Crystal  Symmetry  Case  Theory  Remark  Result
P2S7  P-1  (101) surface  the study of adsorption in HSE06+D4 (starting from r²SCAN+rVV10's structures)  -  hydrogen adsorption energy E_ads at the HSE06-D4 level 0.87 eV
TaNbTe4(0 1 0) surface  P1  -  the study of adsorption in HSE06+D4 (starting from r²SCAN+rVV10's structures)  on one of two sides that nearly tie  hydrogen adsorption energy E_ads at the HSE06-D4 level 0.17 eV
LaIr5Si2(1 0 3) surface  Immm  -  the study of adsorption in HSE06+D4 (starting from r²SCAN's structures)  -  hydrogen adsorption energy E_ads at the HSE06-D4 level -1.02 eV; E_ads of CO (HSE06+D4) -2.53 eV; HSE06+D4 adsorption energy difference ΔE_H* − ΔE_CO* 1.51 eV
Nb3Te(1 1 0) surface  Pm-3n  -  the study of adsorption in HSE06+D4 (starting from r²SCAN's structures)  -  hydrogen adsorption energy E_ads at the HSE06-D4 level -0.92 eV; nitrogen adsorption energy E_ads at the HSE06-D4 level -2.20 eV; HSE06-D4 adsorption energy of H relative to that of N 1.28 eV
Rb2Cu2ZrS4(2 0 -1) surface  C2/m  -  the study of adsorption in HSE06+D4 (starting from r²SCAN+rVV10's structures)  at this coverage  hydrogen adsorption energy E_ads at the HSE06-D4 level 1.11 eV
Ta2NbIr(1 1 0) surface  Fm-3m  -  the study of adsorption in HSE06+D4 (starting from r²SCAN's structures)  -  hydrogen adsorption energy E_ads at the HSE06-D4 level -1.13 eV; E_ads of CH3 (HSE06+D4) -0.48 eV; HSE06+D4 adsorption energy difference ΔE_H* − ΔE_CH3* -0.66 eV
TlMo3Se3(10-10) surface  P63/m  -  the study of adsorption in HSE06+D4 (starting from r²SCAN's structures)  at this coverage  hydrogen adsorption energy E_ads at the HSE06-D4 level 0.93 eV; E_ads of OH (HSE06+D4) 0.31 eV; HSE06+D4 adsorption energy difference ΔE_H* − ΔE_OH* 0.62 eV
TlSbSeS(0 1 0) surface  P-1  -  the study of adsorption in HSE06+D4 (starting from r²SCAN+rVV10's structures)  at this coverage  hydrogen adsorption energy E_ads at the HSE06-D4 level 1.08 eV
MgCd7O8(10-10) surface  P3m1  -  the study of adsorption in HSE06+D4 (starting from r²SCAN's structures)  -  hydrogen adsorption energy E_ads at the HSE06-D4 level -0.93 eV
Cu2MgSiS4(0 1 0) surface  Pmn21  -  the study of adsorption in HSE06+D4 (starting from r²SCAN's structures)  -  hydrogen adsorption energy E_ads at the HSE06-D4 level 1.53 eV
La3Nb2N6(1 0 3) surface  I4/mmm  -  the study of adsorption in HSE06+D4 (starting from r²SCAN's structures)  -  hydrogen adsorption energy E_ads at the HSE06-D4 level -1.14 eV; chlorine adsorption energy E_ads at the HSE06-D4 level -3.59 eV; HSE06-D4 adsorption energy of H relative to that of Cl 2.44 eV
Zr2PtAl3  P63/mmc  (10-10) surface  the study of adsorption in HSE06+D4 (starting from r²SCAN's structures)  -  hydrogen adsorption energy E_ads at the HSE06-D4 level -1.08 eV; sulfur adsorption energy E_ads at the HSE06-D4 level -3.42 eV; HSE06-D4 adsorption energy of H relative to that of S 2.33 eV
Cu2TiAl  Fm-3m  (110) surface  the study of adsorption in HSE06+D4 (starting from r²SCAN's structures)  -  hydrogen adsorption energy E_ads at the HSE06-D4 level -0.91 eV
V2B3(1 3 1) surface  Cmcm  -  the study of adsorption in HSE06+D4 (starting from r²SCAN's structures)  -  hydrogen adsorption energy E_ads at the HSE06-D4 level -0.79 eV; E_ads of CO (HSE06+D4) -1.67 eV; HSE06+D4 adsorption energy difference ΔE_H* − ΔE_CO* 0.88 eV
trirutile Cr2TeO6(1 1 0) surface  -  -  the study of adsorption in HSE06+D4 (starting from r²SCAN's structures)  -  hydrogen adsorption energy E_ads at the HSE06-D4 level -2.76 eV
LiCuSb(1 1 1) surface  F-43m  -  the study of adsorption in HSE06+D4 (starting from r²SCAN's structures)  on one of two sides that nearly tie  hydrogen adsorption energy E_ads at the HSE06-D4 level -0.32 eV
Nb4GaC2(1 3 0) surface  Cmcm  -  the study of adsorption in HSE06+D4 (starting from r²SCAN's structures)  -  hydrogen adsorption energy E_ads at the HSE06-D4 level -1.53 eV; chlorine adsorption energy E_ads at the HSE06-D4 level -2.92 eV; HSE06-D4 adsorption energy of H relative to that of Cl 1.39 eV
SrSn2O3  Pcca  (010) surface  the study of adsorption in HSE06+D4 (starting from r²SCAN+rVV10's structures)  -  hydrogen adsorption energy E_ads at the HSE06-D4 level 0.89 eV
Mg2Au(2 1 0) surface  Pnma  -  the study of adsorption in HSE06+D4 (starting from r²SCAN's structures)  -  hydrogen adsorption energy E_ads at the HSE06-D4 level -0.35 eV; E_ads of CO (HSE06+D4) -0.40 eV; HSE06+D4 adsorption energy difference ΔE_H* − ΔE_CO* 0.05 eV
HfZr2(1 3 1) surface  Cmcm  -  the study of adsorption in HSE06+D4 (starting from r²SCAN's structures)  -  hydrogen adsorption energy E_ads at the HSE06-D4 level -1.31 eV
Hf2TcRu  Fm-3m  (110) surface  the study of adsorption in HSE06+D4 (starting from r²SCAN's structures)  -  hydrogen adsorption energy E_ads at the HSE06-D4 level -1.42 eV
tetragonal pentatantalum trisilicide(1 0 1) surface  -  -  the study of adsorption in HSE06+D4 (starting from r²SCAN's structures)  -  hydrogen adsorption energy E_ads at the HSE06-D4 level -1.24 eV
Sr2SnS4(1 0 0) surface  Ama2  slab: large  the study of adsorption in HSE06+D4 (starting from r²SCAN+rVV10's structures)  -  hydrogen adsorption energy E_ads at the HSE06-D4 level 0.84 eV
Nb3C2  Immm  (010) surface  the study of adsorption in HSE06+D4 (starting from r²SCAN's structures)  -  hydrogen adsorption energy E_ads at the HSE06-D4 level -1.25 eV; chlorine adsorption energy E_ads at the HSE06-D4 level -2.88 eV; HSE06-D4 adsorption energy of H relative to that of Cl 1.63 eV
NaAlTe2(1 1 0) surface  I4/mcm  -  the study of adsorption in HSE06+D4 (starting from r²SCAN's structures)  -  hydrogen adsorption energy E_ads at the HSE06-D4 level 1.29 eV
Ca3CdO4  Cmmm  (201) surface  the study of adsorption in HSE06+D4 (starting from r²SCAN's structures)  -  hydrogen adsorption energy E_ads at the HSE06-D4 level 0.63 eV
MgZr2Cu(0 0 1) surface  P4/mmm  -  the study of adsorption in HSE06+D4 (starting from r²SCAN's structures)  -  hydrogen adsorption energy E_ads at the HSE06-D4 level -1.01 eV; sulfur adsorption energy E_ads at the HSE06-D4 level -4.41 eV; HSE06-D4 adsorption energy of H relative to that of S 3.40 eV
rock-salt zirconium monoboride(1 1 0) surface  -  -  the study of adsorption in HSE06+D4 (starting from r²SCAN's structures)  -  hydrogen adsorption energy E_ads at the HSE06-D4 level -1.35 eV
Zr3Te  I-4  (001) surface  the study of adsorption in HSE06+D4 (starting from r²SCAN's structures)  -  hydrogen adsorption energy E_ads at the HSE06-D4 level -1.12 eV
CuAsTe(1 0 0) surface  C2/m  -  the study of adsorption in HSE06+D4 (starting from r²SCAN+rVV10's structures)  -  hydrogen adsorption energy E_ads at the HSE06-D4 level 0.58 eV; chlorine adsorption energy E_ads at the HSE06-D4 level 0.05 eV; HSE06-D4 adsorption energy of H relative to that of Cl 0.54 eV
BaAs2O6(0 2 1) surface  C2/c  -  the study of adsorption in HSE06+D4 (starting from r²SCAN's structures)  -  hydrogen adsorption energy E_ads at the HSE06-D4 level -0.356 eV
Nd3GaO6(1 1 0) surface  Cmc21  -  the study of adsorption in HSE06+D4 (starting from r²SCAN's structures)  at this coverage  hydrogen adsorption energy E_ads at the HSE06-D4 level 0.69 eV